{"compound": "thermal ALD of Co on Co(0001) using Co2(CO)8 and O3", "system": "doses: 10 Pa for 2 s then 100 Pa for 10 s, with 5 s purges", "method": "a mean-field microkinetic model on rev-vdW-DF2 (worse than guessing on published processes)", "remark": "this model missed its lab check; the growth of metal is probably false, as such processes give oxides; may miss an oxide, with no Hubbard U; the model has no sink for the precursor's carbon, so any that stays limits growth; unlimited, CVD-like growth from an endless supply of gas, with solid C favoured", "net Co growth per cycle (300 °C) [atoms/nm²]": 170000, "net Co growth per cycle (400 °C) [atoms/nm²]": 160000}
{"compound": "thermal ALD of CoSi on Co/Si-terminated CoSi(100) from CoCp2, then Si3H8", "system": "doses: 10 Pa for 2 s then 100 Pa for 10 s, with 5 s purges", "method": "a mean-field microkinetic model on optB88-vdW//rev-vdW-DF2 (worse than guessing on published processes)", "remark": "this model missed its lab check; growth from the precursor alone may be false; the model has no sink for the precursor's carbon, so any that stays limits growth; no growth of CoSi, with solid SiC favoured; that may be false, as this functional puts deposition too far uphill", "net Co growth per cycle (100 °C) [atoms/nm²]": 0.00, "net Si growth per cycle (100 °C) [atoms/nm²]": 0.00}